cubic Mo3Nb (No. 225); GGA-PBEsol; volume per atom: 15.8 Å^3/atom
cubic AlIn3P4 (No. 215); GGA-PBEsol; volume per atom: 24.0 Å^3/atom